First-principles data

Crystal	Case	Functional	Remark	Result
tetragonal (P42/nmc) ZrO2 with Ti on 6.25% of the cation sites	stress-free, one quasi-random Zr30Ti2O64 cell	GGA-PBEsol	the same calculation in r2SCAN+rVV10 missed its lab check; the cell is held, and may deform if free	ε_r^S (static, mean) 55.2; lowest principal clamped static permittivity ε^S 20.4; intermediate principal component of the static permittivity tensor (clamped) 68.1; largest principal static ε_r at constant strain 77.0
cleavage of adsorbed SiI₃OCH(CH₂N(CH₃)₂)(CH₃) into surface-bound 1-dimethylamino-2-propoxide and SiI₃ fragments on Ni/Si-terminated NiSi(111)	dmap: 1-dimethylamino-2-propoxide	optB88-vdW//rev-vdW-DF2	the same calculation in rev-vdW-DF2 missed its lab check; a lower path, on which other bonds change too, may exist; it probably has a faster way to split; only an estimate, as no saddle converged	barrier height from the adsorbed reactant to the transition state 1.13 eV; apparent activation barrier, referenced to the gas-phase reactant -0.80 eV
gaseous Co(SiCl3)(CO)⁻	doublet, anion of: carbonyl(trichlorosilyl)cobalt	ωB97X-D3(BJ)	-	zero-point energy correction 0.362 eV; minimum harmonic frequency ω_min 33 cm^-1; highest harmonic frequency 1997 cm^-1
Si(100)-(2×1), with one Cl on each dimer atom versus amorphous HfO2 with 6.7 OH per nm²	initial uptake of MoO2Cl2 after the inhibitor butanethiol (100 Pa; a layer with a one-molecule gap in each cell wherever it stays), precursor at 10 Pa	transition-state theory on optB88-vdW//r2SCAN+rVV10 (no better than guessing on published processes)	r2SCAN+rVV10 missed its lab check on sticking probabilities; first steps on ideal surfaces, not a film's selectivity; one patch of a glass that a learned potential made; the limits are for a further step that takes 1 s or no time; this approach missed its lab check on selectivity	log10 relative uptake rate (Cl-terminated Si vs. HfO₂, 250 °C, lower limit) -13.7; upper limit on the base-10 logarithm of the ratio of precursor uptake rates on chlorine-passivated silicon versus HfO₂ at 250 °C -6.9
amorphous In-Ga-Zn oxide (In:Ga:Zn = 1:3:6)	Zn atom (bonded to 4 O; 3.63 Å from the defect) at interstitial H (charge -1; as H on metal; nearest metals Ga at 1.6 Å, Ga at 2.3 Å, Zn at 2.6 Å, Zn at 3.1 Å and Zn at 3.3 Å)	HSE06 on r2SCAN geometries	such values missed their lab check; a learned potential made the glass; usually not the lowest form at this charge	QCC C_Q for Zn-67 -17.4 MHz
InGaZnO₄ (amorphous)	O atom (bonded to 1 In, 2 Ga and 1 Zn; 3.07 Å from the defect) at interstitial H (charge -1; as H on metal; nearest metals Zn at 1.7 Å, In at 1.8 Å, Ga at 2.9 Å, Zn at 3.0 Å and In at 3.2 Å)	HSE06 on r2SCAN geometries	such values missed their lab check; a learned potential made the glass; usually not the lowest form at this charge; includes a lasting rearrangement of the glass	oxygen-17 quadrupolar coupling C_Q -2.54 MHz
clean RuAl(110)	C atom (in C5H5Mg; bonded to H, 2 C and Mg; one of 5 alike) of reacted MgCp2 (split into C5H5Mg (on Al and Ru) and C5H5 (on Ru)), adsorption density 1.00 nm⁻²	PBEsol ΔSCF on r2SCAN+rVV10 geometries	its lab check passed, but had no case like this; other products may be lower; a charge-transfer final state, so the main line may lie higher	C 1s core-electron binding energy (CEBE) from E_F on a scale anchored to one measured line 284.31 eV
the gas-phase dissociation AlCl2(NHtBu) → AlCl2 + NHtBu	-	B2GP-PLYP-D3(BJ)//ωB97X-D3(BJ)	not checked against measurements	energy required to break the bond at T = 0 K 4.30 eV
clean Si(001)-2×1, with one Sb atom in the nearest like top site that isn't bonded to the site	reaction PH3(g) → PH2* + H* (dissociative adsorption) at the two atoms of one dimer (bare Si and bare Si), 2.36 nm² cell	RPBE//r2SCAN+rVV10	not checked against measurements; the adsorbed state is at another site	adsorption energy prior to reaction, negative for binding -0.71 eV
gaseous TiCl4(PMe3)	name: tetrachloro(trimethylphosphine)titanium	ωB97M-V//ωB97X-D3(BJ)	-	root-mean-square orbital radius r_rms of the electron removed by vertical ionization 2.4 Å
Mn substituting for Si at the Σ11 (113)[1-10] symmetric tilt grain boundary in fluorite CoSi2	2.13 solute atoms per nm²	DFT-LDA	-	moment on the Mn solute atom 3.09 μB
arsenic substituted for silicon at the coherent interface between C54-phase TiSi₂(001) and oxygen-terminated alpha-quartz SiO₂(0001)	substituting on the most compressed Si site, one solute atom per 0.59 nm², matched at 1:1 surface cells, rotated by 0.1°, SiO2 strained by -2.9% and -3.4%, with a the shortest axis and c the longest	r²SCAN	not checked against measurements; an idealized interface, with no sites tried inside the SiO2; the solute relaxes over 1 Å off that site	solute binding energy relative to a substitutional site in bulk TiSi₂, negative if bound 0.66 eV
wurtzite AlN with Mg on 25% of the cation sites and Ta on 12.5% of the cation sites	(0001) film at -1% biaxial strain, one quasi-random Al30Mg12Ta6N48 cell, single domain	r2SCAN+rVV10	-	e33 (clamped-ion) -0.51 C/m²; internal-strain contribution to the piezoelectric constant e33 2.27 C/m²; clamped-ion component C33 of the elastic tensor 420 GPa
F interstitial in amorphous In-Zn-O (In:Zn = 2:1)	site occupied as fluoride at defect charge -1, F shared by two In cations 2.08 and 2.10 Å away, electron chemical potential at the CBM, ½F₂ reference state	HISS	a learned potential made the glass; not checked against measurements; one site in one model	defect formation energy E^f[X^q] for q = -1 -3.21 eV
baddeleyite-type HfO₂	phosphorus-for-oxygen substitution (PO), 3-fold Hf-coordinated O site, mean distance 2.08 Å, total magnetic moment 1 μB for q = +2 and 0 μB for q = +1, metastable configuration for q = +1	HISS	it has rearranged away from the named sites; one charge is never the lowest (negative U); such barriers missed their lab check, and real ones can be far lower	ΔE_b for electron capture, q = +2 (classical, from potential energy curves along the configuration coordinate) 1.39 eV; Marcus activation energy for electron capture by the defect in charge state +2 1.29 eV
bare Al(110) following bromine adsorption, 4.4 × 10¹⁴ cm⁻² Br added	reaction 1/2 Br2(g) → Br(surface), 0.90 nm² surface cell	RPBE//r2SCAN+rVV10	r2SCAN+rVV10 missed its lab check	avg. reaction energy, zero to current coverage -1.69 eV; average reaction energy from 2.2 per nm² to this coverage -1.61 eV